Calculated properties

compound  system  method  shortest hydrogen bond donated by surface O-H groups, H···N distance [angstrom]  largest change in silicon-nitrogen bond length on adsorption [angstrom]  largest change in carbon-nitrogen bond length on adsorption [angstrom]  largest change in silicon-hydrogen bond length on adsorption [angstrom]
SiH3(NMe2) adsorbed on α-cristobalite SiO2(101) with 4.9 single silanols per nm²  molecularly adsorbed at 0.61 per nm²  r2SCAN+rVV10  1.67  0.036  0.018  -0.016